compound & symmetry & functional & result \\
\hline
Ba6Ca2Ru3TaO18 & Cm & r2SCAN meta-GGA & sizes of spin moments (with spin-orbit coupling, Ru) 1.43 μB \\
Rb2WBr2F4 & No. 139 & r²SCAN+U+rVV10 & sizes of spin moments (with spin-orbit coupling, W) 0.86 μB \\
Ba$_{2}$WF$_{8}$ & No. 12 & r²SCAN+U & sizes of spin moments (with spin-orbit coupling, W) 0.89 μB; net spin moment (with spin-orbit coupling) 1.96 μB per formula unit \\
MnHfTe$_{4}$ & No. 10 & r²SCAN+rVV10 & sizes of spin moments (with spin-orbit coupling, Mn) 3.76 μB; net spin moment (with spin-orbit coupling) 3.28 μB per formula unit \\
KFe$_{2}$I$_{8}$ & No. 12 & r²SCAN+U+rVV10 & sizes of spin moments (with spin-orbit coupling, Fe) 3.75 μB \\
Ba$_{3}$Rh$_{2}$IrO$_{9}$ & No. 166 & r2SCAN meta-GGA & sizes of spin moments (with spin-orbit coupling, Rh) 0.15 μB; net spin moment (with spin-orbit coupling) 1.00 μB per formula unit \\
Tl$_{3}$Pb$_{2}$CrSe$_{6}$ & No. 12 & r²SCAN+rVV10 & sizes of spin moments (with spin-orbit coupling, Cr) 2.79 μB; net spin moment (with spin-orbit coupling) 1.89 μB per formula unit \\
Ba$_{4}$PuO$_{5}$ & No. 79 & r2SCAN meta-GGA & sizes of spin moments (with spin-orbit coupling, Pu) 4.01 μB \\
Rb$_{2}$MnGeTe$_{4}$ & No. 121 & r²SCAN+rVV10 & sizes of spin moments (with spin-orbit coupling, Mn) 4.41 μB \\
Ca$_{4}$Cu$_{3}$Am$_{2}$O$_{8}$Cl$_{4}$ & No. 139 & r²SCAN+U+rVV10 & sizes of spin moments (with spin-orbit coupling, Am) 5.05 μB \\
CaCuVTe$_{3}$ & No. 11 & r²SCAN+rVV10 & sizes of spin moments (with spin-orbit coupling, V) 2.27 μB; net spin moment (with spin-orbit coupling) 2.14 μB per formula unit \\
CuSnVS$_{4}$ & No. 74 & r2SCAN meta-GGA & sizes of spin moments (with spin-orbit coupling, V) 1.73 μB \\